Simulation summary

| compound | system | method | remark | binding energy Eb of the iridium 4f7/2 level with respect to the Fermi energy after calibration to one experimental line [eV] | Ir 4f7/2 binding energy shift relative to the substrate peak [eV] |
|---|---|---|---|---|---|
| clean (111) surface of iridium | surface Ir atom (bonded to H and 9 Ir; 0.1 Å above the adsorbate-free surface's top heavy atom) beside the adsorbed product of the step H2O → OH* + H* (H2O dissociates at a bond to H), at a coverage of 0.98/nm² | RPBE ΔSCF on r2SCAN+rVV10 geometries | the product may have lower forms | 60.54 | -0.26 |